crystal  method  valence band maximum below the vacuum level [eV]  measured
zinc-blende ZnSe(1 1 0)  r²SCAN  5.95  ionisation energy = 6.82 eV ((110) face, photothreshold)
NaCl-type LaN(1 0 0)  r²SCAN+rVV10  3.02  -